V_Ti in a-Ti35Al15N50, mean over sites / PBEsol on r2SCAN geometries (remark: not checked against measurements; a learned potential made the glass; sites were chosen for an easy hop of the host's atom) / vacancy formation energy with μ_Ti = E_bulk(Ti): 3.35 eV
OH-passivated 4H-SiC(0001) (one ligand per surface Si) with 1.0 Si–OH sites per nm² converted to Si–F, 0.98 nm² cell / RPBE//r2SCAN+rVV10 (remark: on the hexagonally stacked one of this polytype's two terraces; r2SCAN+rVV10 missed its lab check on level shifts; the starting surface has a lower form) / vacuum level offset between the modified and unmodified surfaces (modified minus unmodified), referenced to the bulk-like region of the slab: 0.11 eV
diamond cubic Si (Fd-3m), Pt on Si's site next to Sn on Si's site, net spin 1 μB at charge +1 and 0 μB at charge 0 / HISS (remark: the spin is unsure) / offset ΔQ of the potential energy curve minima for charge states +1 and 0: 2.35 amu^½ Å / largest single-atom relaxation between charge states +1 and 0: 0.11 Å
clean (0001) surface of ruthenium, C atom (bonded to 2 F and C, and to Ru of the surface; C-F 1.35 to 1.36 Å, C-C 1.44 Å, C-surface Ru 2.07 Å) of intact adsorbed hexafluorobutadiene, coverage 0.99 per nm² / r2SCAN+rVV10 / height along the surface normal, measured from the adsorbate-free slab's topmost heavy atom: 2.2 Å
bare a-HfO2, reaction Hf(NMe2)4 → Hf(NMe2)3* + NMe2* (dissociative adsorption), 1.19 nm² cell / r2SCAN+rVV10 (remark: one patch of a glass that a learned potential made; the saddle covers only a later part of the step; the saddle may be that of another motion; so low a frequency is only rough) / lower limit for the imaginary reaction-coordinate frequency of the activated complex: 40 cm⁻¹
a-Al2O3 slab with 7.2 surface OH per nm², reaction MoCl5 → MoCl4* + Cl* at a full inhibitor layer of 1-octanethiol (bound by OctSH + OH* → C8H17S* + H2O; 4.5 per nm²), less one molecule per cell,, 1.11 nm² cell, gas at 10 Pa / transition-state theory on HSE06-D3(BJ)//r2SCAN+rVV10 (remark: not checked against measurements; from a constrained structure, not a true saddle; one patch of a glass that a learned potential made; the slab has a lower form; with estimated vibrations) / log10(k/s⁻¹) from the adsorbed state at 400 °C: 2.7
free-standing Hf0.5Zr0.5O2 slab (parent phase: polar orthorhombic Pca21, orientation: (001), cation layers: 2), polar axis c, Hf and Zr in alternate planes, with 2 H2O taken up on each face per 26 Å² cell / LDA on r2SCAN+rVV10 geometries (remark: not checked against measurements; includes the effect of the field from its faces' net charge; it may have no barrier to the lower form; only metastable) / slab energy in excess of the bulk crystal and free H2O at 0 K, divided by the total area of both surfaces: -0.471 J m⁻² / energy with respect to the bulk monoclinic (P21/c) phase and isolated H2O at 0 K: -344.9 meV per cation
SiClF2(a) → SiF2(a) + Cl(a) on the Si-terminated (111) face of TiSi2, Strukturbericht C54 / optB88-vdW//rev-vdW-DF2 (remark: the same calculation in rev-vdW-DF2 missed its lab check; the saddle has no imaginary mode on a rigid slab) / transition-state energy relative to the adsorbed reactant: 0.32 eV
quartz (O2Si) (#154), Te_O, net spin 2 μB at charge +2 and 1 μB at charge +1, in a metastable form at charge +2 / HSE06 (remark: the carrier changes its orbital on the way; one vibration describes it poorly; such barriers missed their lab check, and real ones can be far lower) / E_b (Marcus), electron capture, q = +2: 2.13 eV / classical hole trapping barrier from configuration-coordinate potential energy curves, defect charge +1 before capture: 0.11 eV / Marcus barrier for valence-band hole capture by the +1 charge state: 0.01 eV
bare (0001) surface of β-Si3N4, band of the symmetric Si-N stretch of N bonded to Hf and two Si (mixed with the skeletal bend at Si bonded to Cl, Hf and three N; one mode per cell) at the reacting site after the step HfCl4 → HfCl3* + Cl*, 1.5 nm² cell / PBEsol (remark: not checked against measurements; the product may have lower forms; less sure, as it couples to atoms that were held) / I_IR per cell (E ⊥ surface): 110 km/mol
cubic Rh (#225), v_Rh / PBEsol (remark: the same calculation in r2SCAN missed its lab check on diffusion in compounds, but not in pure metals) / migration energy barrier: 2.02 eV / activation energy of diffusion, formation plus migration: 4.08 eV
polar orthorhombic HfO2 (space group Pca2_1) with 12.5% of the cations replaced by Y and 6.25% of the anions replaced by F, stress-free, one quasi-random Hf28Y4O60F4 cell / PBEsol (remark: not checked against measurements) / unit-cell edge length a: 5.255 Å / unit-cell parameter b: 5.062 Å / unit-cell parameter c: 5.098 Å
gas-phase reaction Zn(OiPr)2 → Zn(OiPr) + OiPr / PBE0-D3(BJ) (remark: not checked against measurements) / bond dissociation enthalpy at 298 K: 338.3 kJ mol⁻¹ / ΔS_rxn at 298 K and 1 bar: 184 J/(mol K)
uncovered AlN(10-10) surface, reaction Hf(NMe2)4 → Hf(NMe2)3* + NMe2* (dissociative adsorption), 0.93 nm² cell / transition-state theory on ωB97M-V//r2SCAN+rVV10 (remark: r2SCAN+rVV10 missed its lab check on barriers; a barrierless path may exist; a higher saddle may lie on the way; a lower path may exist; crowded by its periodic images; the saddle covers only a later part of the step) / log10 k (s⁻¹) for barrier crossing from the initial state of the path, 100 °C: 8.8 / log10 k (s⁻¹) for barrier crossing from the initial state of the path, 200 °C: 9.7 / log10 k (s⁻¹) for barrier crossing from the initial state of the path, 300 °C: 10.3 / log10 k (s⁻¹) for barrier crossing from the initial state of the path, 400 °C: 10.7
F-adsorbed Cu(110) (θ = 22.3 F/nm², initially adsorbate-free surface), reaction 1/2 F2(g) → F(surface), 0.72 nm² cell / RPBE//r2SCAN+rVV10 (remark: r2SCAN+rVV10 missed its lab check; a rebuilt layer, which a real surface needn't reach) / mean energy change of the reaction on going from zero to this coverage: -2.21 eV / mean energy change of the reaction on going from 16.7 nm⁻² to this coverage: -1.82 eV
O vacancy with added 2 F near the interface of amorphous SiO2 on amorphous InGaZnO4 (model 2), 1.7 Å into the amorphous SiO2 from interface 1 / r2SCAN (remark: one site in one model; not checked against measurements) / E_bind(2 F) referenced to free atoms, positive for binding, q = 0 for both initial and final states: 12.02 eV / E_b relative to 2 free F atoms (positive if bound), E_F at the CBM of a-InGaZnO4: 12.02 eV
gas-phase ion-pair dissociation e⁻ + SbHCl2 → SbHCl⁺ + Cl⁻ + e⁻ / CCSD(T)//ωB97X-D3(BJ) (remark: not checked against measurements) / reaction threshold energy from thermochemistry at 0 K: 8.17 eV
Hf3P2 (Pnma), r2SCAN structure, axes b < c < a / HSE06 + Boltzmann transport with a constant mean free path (remark: not checked against measurements) / three-axis average of the transverse orbital MR at a field-mean free path product of 100 T nm: 2.8 % / three-axis average of the transverse orbital MR at a field-mean free path product of 1000 T nm: 55 % / orbital contribution to the longitudinal magnetoresistance at Bλ = 100 T nm, averaged over x, y and z: 1.0 % / orbital contribution to the longitudinal magnetoresistance at Bλ = 1000 T nm, averaged over x, y and z: 17 %
gaseous GaC10H24N3, the monomer of Ga2(C6H14N3)2(Et)4, from the crystal with space group P-1, 1 formula unit per primitive cell / rev-vdW-DF2 / permanent dipole moment: 0.67 D
Si–N bond-breaking reaction between OH⁻ and a cluster mimicking silicon nitride (Si(OH)3-NHSi(OH)3) under aqueous conditions, 3 further explicit waters, etchant at 1 mol/L, associative path / LC-ωPBE-D3(BJ)/SMD//B3LYP-D4 (remark: this method missed its lab check) / ΔG(separated reactants → product complex) at 25 °C: -55.2 kJ mol⁻¹
MoSi2 (I4/mmm), randomly placed Si vacancies, 3.2 per 100 lattice sites, or 5% of the Si sites, atoms at rest, averaged over directions / r2SCAN + Kubo-Greenwood on PBEsol geometries (remark: not checked against measurements; the host has few or slow carriers, so it may be off severalfold) / residual electrical resistivity: 148 μΩ-cm / concentration-normalised residual resistivity of the defects: 47 μΩ cm per % of sites
amorphous mixed oxide of indium, gallium and zinc in the atomic proportions 1:1:2, O atom (neighbours Ga at 1.91 Å (which has 5 O), Zn at 2.08 Å (4 O), Zn at 2.09 Å (4 O), In at 2.21 Å (6 O); 2.25 Å from the defect) at an O vacancy (charge +2; the missing O was bonded to 1 In, 1 Ga and 2 Zn; nearest metals Zn at 1.7 Å, In at 2.3 Å, Ga at 2.5 Å, Zn at 3.1 Å and Zn at 3.3 Å) / r2SCAN with half a core hole (remark: such values missed their lab check; a learned potential made the glass; includes a lasting rearrangement of the glass) / ΔE_onset (O K-edge XAS, relative to the same atom without the defect): 0.12 eV / defect-induced shift of the same atom's O K-edge absorption centroid: -0.25 eV
an O vacancy in amorphous In-Ga-Zn oxide (In:Ga:Zn = 2:1:2), mean over samples, Fermi level at the conduction band minimum, against ½O2 / HSE06 (relaxed in HSE06) (remark: a learned potential made the glass; not checked against measurements) / E_form,min + E_mig (long-range), charge +2: 3.21 eV
TiN (100), bare, 1,3-dimethylimidazol-2-ylidene adsorbed, 1.16 nm² cell / transition-state theory on rev-vdW-DF2//r2SCAN+rVV10 (remark: not checked against measurements) / Arrhenius activation energy of molecular desorption at 250 °C: 1.29 eV / log10(k_des/s⁻¹) for molecular desorption at 150 °C: 2.3 / log10(k_des/s⁻¹) for molecular desorption at 250 °C: 5.3 / log10(k_des/s⁻¹) for molecular desorption at 350 °C: 7.2 / log10(k_des/s⁻¹) for molecular desorption at 450 °C: 8.7
Ca-doped m-Hf0.5Zr0.5O2 (P21/c), 3.12 cat% Ca, with 1.56% compensating O vacancies, clamped to the polar phase's (001) plane at +2% biaxial strain, in its own lowest orientation, one quasi-random Zr16Hf15CaO63 cell / r2SCAN (remark: not checked against measurements) / relative energy with respect to the ferroelectric Pca2_1 film: -79.7 meV per formula unit
monoclinic GaInO4Zn (#10), v_In, with its cations ordered, on the In site with 6 O neighbours at a mean 2.19 Å, net spin 1 μB at charge 0 and 2 μB at charge -1, in a metastable form at charge 0 / DD-r2SCAN (remark: may be a broken-symmetry spin state; one charge is never the lowest (negative U); such values missed their lab check) / vertical emission energy for radiative capture of an electron by the defect in charge state 0: 1.39 eV / optical ionization energy (vertical) for hole detrapping from charge 0: 2.69 eV
gas-phase abstraction Ru(dmpd)2 + OH → Ru(CH3C(CH2)CHC(CH2)CH2)(dmpd) + H2O, dmpd: 2,4-dimethylpentadienyl / ωB97M-V//ωB97X-D3(BJ) (remark: this method missed its lab check on transition metals' reaction enthalpies) / ΔH of reaction at 298 K: -86.0 kJ mol⁻¹ / ΔG_rxn (100 °C, 1 bar): -94.2 kJ mol⁻¹ / ΔG_rxn (200 °C, 1 bar): -96.0 kJ mol⁻¹ / ΔG_rxn (300 °C, 1 bar): -97.6 kJ mol⁻¹ / ΔG_rxn (400 °C, 1 bar): -99.2 kJ mol⁻¹
an isolated pair of neutral Al and Zr atoms, lowest electronic state found, relative to the separate atoms / scalar-relativistic MP2 (remark: not checked against measurements) / two-body interaction energy at 0.6 Å separation: 586.5 eV / two-body interaction energy at 0.7 Å separation: 353.4 eV / two-body interaction energy at 0.8 Å separation: 229.6 eV / two-body interaction energy at 0.9 Å separation: 156.1 eV / two-body interaction energy at 1 Å separation: 106.2 eV / two-body interaction energy at 1.1 Å separation: 71.10 eV
N(CH3)3 adsorbed on Al-terminated θ-CuAl2(001) / rev-vdW-DF2 / zero-point energy change on adsorption (ΔZPE): 0.07 eV / net Bader charge of the adsorbate: -0.11 e / ΔΦ upon adsorption (1 adsorbate per 1.46 nm²): -0.78 eV / highest unscaled harmonic adsorbate frequency ω_max: 3029 cm⁻¹
amorphous Ga2O3, O atom (bonded to 3 Ga; 3.07 Å from the defect) at interstitial H (charge -1; as a hydroxyl; nearest metals Ga at 2.5 Å, Ga at 2.6 Å, Ga at 2.6 Å, Ga at 2.7 Å and Ga at 3.0 Å) / r2SCAN (remark: such values missed their lab check; a learned potential made the glass; metals trap two of the electrons, and in HSE06 such forms are almost never as stable as charge +1) / oxygen-17 quadrupolar coupling C_Q: 5.30 MHz / EFG tensor asymmetry: 0.34
the reaction H2O* + O* → 2 OH* on Si-terminated IrSi(011) (axes b < a < c) / harmonic transition-state theory on RPBE//rev-vdW-DF2 / log₁₀(k_1/s⁻¹), forward step, per site with θ = 1 for each adsorbed reactant, T = 200 °C: 13.0 / log₁₀(k_1/s⁻¹), forward step, per site with θ = 1 for each adsorbed reactant, T = 300 °C: 13.1 / log₁₀(k_1/s⁻¹), forward step, per site with θ = 1 for each adsorbed reactant, T = 400 °C: 13.1 / log10 of the reverse reaction rate per site in s⁻¹ at unit coverages and 300 °C: -5.4
organosilica glass (SiCOH) with Si:CH3 = 3:2 (model composition Si27C18O45H54), one He atom, at one cell's bottleneck, centred 2.26 Å from the nearest atom of the undisturbed glass, closest contact He to H 2.45 Å, at the transition state / r2SCAN+rVV10 (remark: the glass is a bond-switching model; what the saddle joins is unconfirmed; the barrier is only a lower bound for its path) / rigid-host harmonic ω_max of the guest: 220 cm⁻¹ / 2nd highest guest harmonic frequency in the frozen-host approximation: 60 cm⁻¹